Simulation summary

A sheet of HfGe3Se6S2 was studied in PBE (remark: doubtful: the cell and its end members may not have kept one structure), where its E_mix (reference: Ge2Se3S and Hf2Se3S sheets of the same type) equals 79.27 meV/atom.